- melilite-type Ba2FeGe2O7: DFT (r2SCAN) highest magnetic moment on any atom 3.31 μ_B, magnetic polarization J 0.00 T, energy by which FM order is favored over the best competing order -6 meV per magnetic atom
- Ti2Bi (I4/mmm): r2SCAN+rVV10 theoretical bandgap energy 0.00 eV
- Y2ScN3 (P-3m1): DFT (r2SCAN) enthalpy of formation -1.98 eV/atom
- VReO4 (C2/m), neutral oxygen vacancy, O-rich growth conditions: DFT (r2SCAN) defect formation enthalpy ΔHf 4.70 eV
- MgMnN2 (R-3m): r2SCAN+rVV10 highest magnetic moment on any atom 2.55 μ_B, magnetic polarization J 0.00 T, energy by which FM order is favored over the best competing order -42 meV per magnetic atom
- AgZn3InS5 (P1): DFT (r2SCAN) average volume per atom 21.4 Å³ per atom
- Ag8Cd15PdAl8O32 (I-4), ISPIN = 1: DFT (r2SCAN) average volume per atom 13.8 Å³ per atom
- Ca5Rh (Pnma): DFT (r2SCAN) bulk modulus B0 24 GPa
- SrIn2 (P6_3/mmc): r2SCAN+rVV10 elongation of the equilibrium crystal shape 1, flatness of the equilibrium crystal habit 1.16, Wulff-averaged surface energy 0.874 J/m², formation energy ΔEf for a 5 nm crystallite -0.423 eV/atom, degree of sphericity of the equilibrium crystal habit 0.94
- BaB2S3O13 (Pnma): DFT (r2SCAN) density 3.20 g/cm3, decomposition energy (negative if stable) -27 meV atom⁻¹, cohesive energy 5.16 eV/atom
- LuGaO3 (P6_3cm): DFT (r2SCAN) theoretical bandgap energy 3.35 eV
- Lu2CoGa3 (P-3m1): DFT (r2SCAN) density 9.51 g/cm3, decomposition energy (negative if stable) 15 meV atom⁻¹, cohesive energy 4.23 eV/atom, density of states at the Fermi level 0.28 per eV per atom
- Ge3As2P (C2/m): DFT (r2SCAN) net magnetic moment μ 0.00 μB per atom
- ZnIn4P4S (R3m), interstitial F: the study of a defect (r2SCAN, against HSE06's band edges) defect formation energy (DFE) with EF at the center of the band gap, under defect-favoring growth conditions 0.25 eV, ΔEf of the interstitial (EF at mid-gap, μ of the pure element) -3.24 eV
- Rh3Se8 (10-11) surface (R-3): r2SCAN+rVV10 specific surface energy 0.91 J/m²
- Mg14FeSnSi8O32 (P-1): r2SCAN+U enthalpy of formation -3.00 eV/atom
- Ca2Sb2S5 (P2_1/c): HSE06 with spin-orbit coupling minimum direct gap minus fundamental gap from HSE06 with spin-orbit coupling 0.00 eV, HSE06 energy gap without minus with spin-orbit interaction 0.05 eV
- Sc24Al40O95S (P1): DD-RSH-CAM theoretical bandgap energy 6.37 eV
- α-As2Se3: r2SCAN+D4 E_exf per unit area 17.6 meV Å⁻², monolayer ionization potential 5.699 eV, total magnetic moment per area of an isolated single layer 0 μB per nm², theoretical monolayer Eg,dir − Eg 0.19 eV, theoretical bandgap difference ΔEg (isolated layer minus bulk crystal) 0.51 eV
- CaNi3P2 (C2/m): DFT (r2SCAN) bulk modulus B0 140 GPa
- Bi6OsO12 (R-3): DFT (r2SCAN) net magnetic moment μ 0.00 μB per atom
- MnCo5Al4 (111) surface (P4/mmm): DFT (r2SCAN) specific surface energy 2.47 J/m²
- Heusler Pd2HfAl (Fm-3m): DFT (r2SCAN) net magnetic moment μ 0.00 μB per atom
- Ba4InI3 (110) surface (Pm-3m): r2SCAN+rVV10 specific surface energy 0.50 J/m²
- scheelite-type KRuO4: DFT (r2SCAN) elongation of the equilibrium crystal shape 1, flatness of the equilibrium crystal habit 1.13, Wulff-averaged surface energy 0.21 J/m², formation energy ΔEf for a 5 nm crystallite -1.197 eV/atom, degree of sphericity of the equilibrium crystal habit 0.93
- ZrW2O8 (C2/c): HSE06 with spin-orbit coupling where it matters, over all directions conduction-band effective mass 1.62 m₀
- half-Heusler LiAlSi: DFT (r2SCAN) net magnetic moment μ 0.00 μB per atom
- BaSc2(SeO3)4 (P-1): hybrid DFT (HSE06) theoretical bandgap energy 5.64 eV
- P-AuBr: hybrid DFT (HSE06) theoretical minimum direct band gap 2.54 eV
- YNi5Si3 (100) surface (Pnma): RPBE ΔE_ads(NH2) at the RPBE level -1.34 eV
- FeCo4Ni4 (301) surface (I4/mmm): DFT (r2SCAN) ΔE_ads(H2O) at the r²SCAN level -0.54 eV, ΔE_ads(NH3) at the r²SCAN level -0.89 eV, H2O adsorption energy minus NH3 adsorption energy with the r2SCAN meta-GGA functional 0.35 eV
- V4Zn5 (I4/mmm): r2SCAN+rVV10 (remark: the magnetic order is undecided) net magnetic moment μ 0.00 μB per atom